With DFT-PBE, we obtain for C [R3̄m, no. 166] (remark: doubtful: it includes the strain energy of another functional's geometry) an energy relative to the diamond cubic phase of -121.8 meV atom⁻¹. Calculations on Si-XII with DFT (r2SCAN) yield an energy relative to the diamond cubic phase of 195.3 meV atom⁻¹. Calculations on Ge-IV with revPBE (remark: doubtful: it includes the strain energy of another functional's geometry) yield an energy relative to the diamond cubic phase of 148.5 meV atom⁻¹. With PET-OMat-S (machine-learned potential), we obtain for BC8 Sn an energy relative to the diamond cubic phase of 61.71 meV atom⁻¹.